Calculated properties

compound; symmetry; functional; highest polar longitudinal optical phonon frequency [1/cm]
SrS2O6; R3; r2SCAN and r2SCAN+rVV10; 1300
RhTaO4; I41md; r2SCAN; 819
YAgHfS₄ (yttrium silver hafnium sulfide); Imma; r2SCAN; 341
defect chalcopyrite Al₂HgS₄; -; r2SCAN; 494
BaSrZn2F8; I-4; r2SCAN; 502
F₅O₂Sn; C2; r2SCAN+rVV10 and HSE06; 1804
trirutile nickel tantalate; -; PBEsol+U; 860
YCuF₆ (yttrium copper fluoride); R3̄; r2SCAN and HSE06; 616
Ge₂SeTe; R3m; r2SCAN and r2SCAN+rVV10; 219
barium aluminum oxide; P6₃22; r2SCAN; 980
BaGeV2O8; C2/m; r2SCAN; 1013
Cu₃F₃MoO₃; R3; r2SCAN; 751
Sr2Ga2O5; Pbca; r2SCAN; 743
dilithium tartrate; Cc; r2SCAN and r2SCAN+rVV10; 3181
gamma-trigermanium tetranitride; Fd3̄m; r2SCAN; 815
δ-ZnAu2(CN)4; C2/c; r2SCAN; 2254